With r2SCAN+U, we obtain for Np2BrCl5 (Pm, No. 6) a magnetization M of 1.00 μ_B/atom.
Calculations on Sn2TaTi5 (I4/mmm, No. 139) with r2SCAN yield a plasma frequency of 2.89 eV, an rms electron group velocity at E_F of 2.91 ×10⁵ m/s, a product of resistivity and mean free path of 18.9 ×10⁻¹⁶ Ω m², a plasma frequency along the direction where it is lowest of 2.88 eV, an ω_p,max of 2.91 eV and a ρ_0λ along the best axis of 16.6 ×10⁻¹⁶ Ω m².
With r2SCAN, we obtain for ScIr6Ga5 (Cmmm) an average volume of scandium atoms by Bader partitioning of 8.7 Å³, an average volume of iridium atoms by Bader partitioning of 18.6 Å³ and an average volume of gallium atoms by Bader partitioning of 10.1 Å³.
With HSE06, we obtain for FeNa2TeO6 (R3, No. 146) a calculated band gap E_g of 1.55 eV.
Calculations on PdCu3Rb2F12 (R-3m, No. 166) with r2SCAN+U yield a ΔH_f of -2.10 eV atom⁻¹.
With r2SCAN, we obtain for KAu(IO3)4 (C2) an elastic constant C46 of -1.8 GPa.
Calculations on Sn2SrF11 (Cmmm, No. 65) with r2SCAN yield an n-type DOS effective mass of 20 mₑ, an effective conduction band density of states (300 K) of 2.3e+21 cm^-3, a spacing of the two lowest conduction bands in the spin channel of the CBM of 3.08 eV, a spin splitting between the conduction band edges of 3.09 eV, an effective mass of holes of 3.8 mₑ and a density-of-states mass m_d* for holes of 5.2 mₑ.
With r2SCAN+rVV10, we obtain for C15H18O3 (C2, No. 5) an energy spacing of the two uppermost valence bands of 0.42 eV.